{"compound": "HfTa2Nb3N6", "space_group": "P-6m2", "method": "BLYP", "N(E) within ~0.4 eV of EF [states/eV per atom]": 0.227}
{"compound": "S5 Se5 Ta2 W3", "space_group": "Cm, no. 8", "system": "phosphorus replacing selenium (P_Se) (site 1 of 5), 1/15 substitution", "method": "HSE06+D3(BJ)", "N(E) within ~0.4 eV of EF [states/eV per atom]": 0.174}
{"compound": "Nb1 S4 Te2 W2", "space_group": "P1, no. 1", "system": "neutral vacant tellurium site (Va_Te) (site 2 of 2), 36-atom supercell", "method": "HSE06", "N(E) within ~0.4 eV of EF [states/eV per atom]": 0.276}
{"compound": "In3AsSb2", "space_group": "Cm", "method": "vdW-DF-C09", "N(E) within ~0.4 eV of EF [states/eV per atom]": 0.392}
{"compound": "Ca1 Mg1 Pd2 Si2", "space_group": "P-3m1, no. 164", "method": "r2SCAN+D3(BJ)+SOC", "N(E) within ~0.4 eV of EF [states/eV per atom]": 0.384}
{"compound": "Al1 Co4 Fe3", "space_group": "P4/mmm, no. 123", "system": "zinc replacing cobalt (Zn_Co), 1/16 substitution", "method": "r2SCAN", "N(E) within ~0.4 eV of EF [states/eV per atom]": 0.281, "spin polarization ratio near the Fermi energy [%]": 0.34, "net μ_spin per cell [μB]": 58.41, "highest spin moment of any atom [μB]": 3.015}
{"compound": "Mo1 Nb2 V1", "space_group": "Fm-3m, no. 225", "system": "neutral niobium antisite on the molybdenum site (Nb_Mo), 32-atom supercell", "method": "r2SCAN+rVV10", "N(E) within ~0.4 eV of EF [states/eV per atom]": 1.234}
{"compound": "In2GaTe3", "space_group": "P-3m1", "system": "neutral In interstitial, 24-atom cell", "method": "PBEsol", "N(E) within ~0.4 eV of EF [states/eV per atom]": 0.430}
{"compound": "Mn1 Ni5 Pt4", "space_group": "P4/m, no. 83", "system": "neutral vacant nickel site (Va_Ni) (next to 4 Ni and 8 Pt), 30-atom supercell", "method": "PBEsol", "N(E) within ~0.4 eV of EF [states/eV per atom]": 1.342, "spin polarization ratio near the Fermi energy [%]": -14.96, "net μ_spin per cell [μB]": 22.09, "highest spin moment of any atom [μB]": 3.370}
{"compound": "B6 Nb1 Sc2", "space_group": "P6/mmm, no. 191", "method": "MN15-L", "N(E) within ~0.4 eV of EF [states/eV per atom]": 0.178}
{"compound": "In1 S4 Sc2", "space_group": "I4₁/amd, no. 141", "system": "neutral vacant indium site (Va_In), 28-atom supercell", "method": "HSE06", "N(E) within ~0.4 eV of EF [states/eV per atom]": 0.130}
{"compound": "Al2 Ni1 Ti1", "space_group": "P3m1, no. 156", "system": "zinc replacing nickel (Zn_Ni), 1/9 substitution", "method": "HSE06", "N(E) within ~0.4 eV of EF [states/eV per atom]": 0.494}
{"compound": "CrB-type niobium monoboride", "method": "optB88-vdW", "N(E) within ~0.4 eV of EF [states/eV per atom]": 0.248}
{"compound": "Ti4Rh3", "space_group": "R-3", "system": "neutral Rh vacancy, 28-atom cell", "method": "HSE12s", "N(E) within ~0.4 eV of EF [states/eV per atom]": 0.690}
{"compound": "Al1 Zn1", "space_group": "P4/mmm, no. 123", "system": "magnesium replacing zinc (Mg_Zn), 1/16 substitution", "method": "r2SCAN", "N(E) within ~0.4 eV of EF [states/eV per atom]": 0.314}
{"compound": "Ga2 Ir4 Mg1 Ni1", "space_group": "P4/mmm, no. 123", "system": "neutral vacant iridium site (Va_Ir), 32-atom supercell", "method": "r2SCAN", "N(E) within ~0.4 eV of EF [states/eV per atom]": 0.435, "spin polarization ratio near the Fermi energy [%]": -11.00, "net μ_spin per cell [μB]": 6.816, "highest spin moment of any atom [μB]": 1.029}